Simulation summary

We ran HSE06 on ScBiS3 in #161 (-1% biaxial strain in the (0001) plane) and found that its calculated direct band gap is 2.438 eV, its elastic strain energy is 1.825 meV atom⁻¹ and its avg. in-plane stress (+ = tension) is -1.124 GPa.